Computed values

At the MACE-MPA-0 (machine-learned potential) level, PdPtSe₂ (P-3m1, No. 164) shows a formation energy of -0.18 eV/atom.
At the DFT-r2SCAN level, La2PbHfO6 (R-3) (at 8 GPa) shows a hole mass (harmonic mean over directions) of 0.881 m_e.
At the rev-vdW-DF2 level, TaNiAl₂ (I4/mmm, No. 139) shows a computed band gap of 0.00 eV.
According to PW91, a two-dimensional structure of chromium(III) chloride has an electron affinity of 4.98 eV.
According to DFT (LDA), TaMoS₄ (P-6m2, No. 187) (-2.4% (0001) biaxial strain) has a density of states within about 0.2 eV of the Fermi level of 0.393 states/eV per atom.
According to GFN1-xTB (tight binding), ordered Ta₀.₅Nb₀.₅WSe₄ (Pmm2, No. 25) (+0.8% (010) biaxial strain) has a volume of 18.7 Å³/atom.
According to DFT-PBEsol, Mn₃Co₃Sn₂ (P-4m2, No. 115) (-2.4% (001) biaxial strain) has a density of states within about 0.2 eV of the Fermi level of 1.163 states/eV per atom, a spin polarisation near the Fermi level of -38.68 %, a largest spin moment on one atom of 2.943 μB, an energy relative to the unstrained cell of 10.47 meV/atom and a mean in-plane stress, positive in tension of -5.130 GPa.
At the MACE-MPA-0 (machine-learned potential) level, WRu₃O₈ (Cmmm, No. 65) shows a volume of 11.2 Å³/atom.